At the r2SCAN+U level, Cu<sub>3</sub>Ca<sub>2</sub>O<sub>5</sub> in Immm shows a largest spin moment within a sphere of 0.62 μB.